Computed values

Na2TbTmSe4 (P2/m) / r2SCAN+rVV10 / electron DOS mass mde 1.0 m_0 / NC (300 K) 2.7e+19 per cm³ / energy distance from the lowest conduction band to the next 0.02 eV / mh* 0.72 m_0 / DOS effective mass m*_DOS (holes) 1.4 m_0 / effective density of states at the valence band edge at 300 K 4.2e+19 per cm³
MgAgF4 (P21/c, monoclinic) / r²SCAN / electron DOS mass mde 20 m_0 / NC (300 K) 2.2e+21 per cm³ / energy offset of the next same-spin conduction band 0.01 eV / mh* 26 m_0 / DOS effective mass m*_DOS (holes) 17 m_0 / effective density of states at the valence band edge at 300 K 1.7e+21 per cm³
VLi4Te3O12 (P2, monoclinic) / r²SCAN / electron DOS mass mde 9.5 m_0 / NC (300 K) 7.3e+20 per cm³ / energy offset of the next same-spin conduction band 0.13 eV / mh* 22 m_0 / DOS effective mass m*_DOS (holes) 14 m_0 / effective density of states at the valence band edge at 300 K 1.3e+21 per cm³
wurtzite-stannite copper cadmium germanium selenide / r²SCAN / electron DOS mass mde 0.056 m_0 / NC (300 K) 3.3e+17 per cm³ / energy distance from the lowest conduction band to the next 0.65 eV / mh* 0.75 m_0 / DOS effective mass m*_DOS (holes) 0.97 m_0 / effective density of states at the valence band edge at 300 K 2.4e+19 per cm³